Calculated properties

Formula	Space group	System	Functional	Remark	Result
Cl-passivated Si(001)-(2×1) with one Ge atom immediately below the reaction site	-	reaction H2(g) + Cl* → H* + HCl(g) (exchange with a surface group; the two bonds swap partners) at a surface Si atom, 2.36 nm² supercell	ωB97M-V//r2SCAN+rVV10	not checked against measurements	forward reaction barrier from the adsorbed state 2.11 eV; apparent barrier referenced to separated reactants 2.07 eV; reverse activation energy from the adsorbed products 1.48 eV
amorphous InGaZnO4 (cooled at 270 K/ps)	-	O atom (neighbours Zn at 1.89 Å (which has 4 O), Zn at 1.94 Å (4 O), Zn at 2.12 Å (5 O), In at 2.14 Å (5 O)), defect-free, quenched sample 4	HSE06 ΔSCF on r2SCAN geometries	not checked against measurements; a learned potential made the glass	O 1s XPS binding energy shift vs. the mean over O atoms in the defect-free film -0.38 eV
Mo3Si	Pm-3n	interstitial O, another low site, O next to 1 Si and 3 Mo, 1.25 Å from the nearest ideal Si site	DFT (r2SCAN)	rough, from a coarse k-mesh	relaxation volume ΔV_rel 9.5 Å3
gaseous Zr(MeCp)Br3	-	-	PBE0-D3(BJ)	-	magnitude of the dipole moment 4.47 D; E(HOMO) -7.56 eV; calculated frontier orbital energy gap 5.38 eV; ZPVE 302.4 kJ mol⁻¹; absolute entropy at 298 K (standard state) 487 J/(mol K); harmonic vibrational frequency of the most intense IR band 839 1/cm
monoclinic HfO2	No. 14	substitutional In on the Hf site (InHf), charge +1, spin 1, about C1 symmetry, nucleus: Hf with 7 O at 2.07 to 2.19 Å, 3.7 Å from the atom with the most spin	r2SCAN on HSE06 geometries	a lower, rearranged state exists; the isotropic part lacks core polarization	¹⁷⁷Hf isotropic hyperfine parameter a_iso -10.8 MHz; ¹⁷⁷Hf dipolar HFC A_dip (A∥ = A_iso + 2A_dip) 0.35 MHz
reaction Ru(hfac)* + O* → Ru(CF3C(O)CC(CF3)O)* + OH* on Ru(0001)	-	hfac: hexafluoroacetylacetonate	rev-vdW-DF2	this method puts whole depositions too far uphill	ΔE of reaction with adsorbates at infinite separation 0.50 eV
Y/Ge co-doped Hf0.5Zr0.5O2 (6.25/3.12 cat.%, antipolar o-phase, Pbca) with 1.56% of its O sites vacant for charge balance	-	fully relaxed, single Zr15Hf14Y2GeO63 SQS	DFT (r2SCAN)	not checked against measurements	ΔE relative to the polar Pca2_1 phase -5.6 meV per formula unit
non-crystalline SiO2 with 4.1 F atoms per square nanometre	-	top Si atom (originally bonded to 3 O and 1 F) carrying 1 I (the surface has 1 F fewer), 1.45 nm² supercell	r2SCAN+rVV10	one patch of a glass that a learned potential made	Bader charge q of the silicon atom 3.16 e; Δz of the Si atom (positive outward) 0.02 Å; d_min(Si–surface) 1.62 Å; no. of Si-surface bonds left 3
adsorbate-free InAs(110)	-	reaction Bi (adatom) + As (top layer) → Bi (top layer) + As (adatom) (an adatom's exchange into the top layer), 1.57 nm² supercell	transition-state theory on RPBE//r2SCAN+rVV10	not checked against measurements; a lower path may exist	log k (base 10, s⁻¹), 400 °C 4.6; log k (base 10, s⁻¹), 550 °C 6.0; log k (base 10, s⁻¹), 700 °C 7.0
Si(110) slab with one H adsorbed on each Si atom of the top layer	-	reaction SiH4 → SiH3* + H* (opening one of the surface's Si-Si bonds), A = 1.25 nm², P = 10 Pa	transition-state theory on ωB97M-V//r2SCAN+rVV10	r2SCAN+rVV10 missed its lab check on sticking probabilities; with estimated vibrations	log10 of the surface reaction rate constant relative to the adsorbed state, k in s⁻¹, T = 250 °C -16.6
gas-phase reaction In(NH2)2(NMe2) → In(NH2)(NMe2) + NH2	-	-	a collision-limit estimate on ωB97M(2)//PBE0-D3(BJ)	not checked against measurements	log10(k∞,max/s⁻¹) at 200 °C -15.3; log10(k∞,max/s⁻¹) at 300 °C -9.4; log10(k∞,max/s⁻¹) at 400 °C -5.3
one Mo adatom on free-standing monolayer 1T-PtSe2 with one Pt vacancy	-	-	RPBE on r2SCAN+rVV10 geometries	not checked against measurements; a much deeper state that heals the lattice may be missing; leaving the opening costs more; a lower state that displaces an atom of the sheet isn't counted	penetration barrier through the sheet from the most stable site 3.01 eV
amorphous oxide with a metal composition of In:Ga:Zn = 4:2:3	-	O atom (neighbours Ga at 1.88 Å (which has 4 O), In at 2.05 Å (5 O), In at 2.06 Å (5 O); 2.43 Å from the defect) at an O vacancy (charge 0; the missing O was bonded to 3 In and 1 Zn; nearest metals Zn at 1.8 Å, In at 2.1 Å, In at 2.6 Å, In at 2.7 Å and Ga at 3.1 Å), 1 eV smearing, energy calibration from the experimental ZnO peak position	r2SCAN with a full core hole	such values missed their lab check; a learned potential made the glass	position of the 5th of 5 absorption peaks at the O K edge 542.9 eV
the gas-phase dissociation hmds⁺ (rearranged) → (CH3)3SiN + SiMe3⁺	-	parent molecule: bis(trimethylsilyl)aminyl radical	ωB97M-V//ωB97X-D3(BJ)	not checked against measurements	energy of dissociation at 0 K 4.94 eV
TiP-type HfAs	-	crystal structure from r2SCAN	r2SCAN+SOC + Boltzmann transport with a constant relaxation time	the same calculation in r2SCAN missed its lab check on Hall coefficients for a constant mean free path	ordinary Hall coefficient R0 at 295 K in a weak field parallel to a (negative for electron-like carriers) -19.0 ×10⁻¹⁰ m³/C; 295 K low-field ordinary Hall coefficient (B along c, electrons negative, holes positive) -3.80 ×10⁻¹⁰ m³/C; 295 K ordinary Hall coeff. (low field, avg. over directions, − for electrons, + for holes) -13.9 ×10⁻¹⁰ m³/C
short-circuited Ir(111)/Hf0.5Zr0.5O2(111)/Ir(111) capacitor with the film in the ferroelectric Pca2_1 phase	-	6-cation-plane slab with ordered cations, fcc Ir epitaxially strained to the slab, atomically abrupt contacts, no domain walls, zero of polarization at cubic fluorite	RPBE on r2SCAN+rVV10 geometries	the same calculation in r2SCAN+rVV10 missed its lab check; includes any change in the interface's bonding	change in electron barrier height on polarisation reversal (pointing away from the electrode minus towards it) -0.14 eV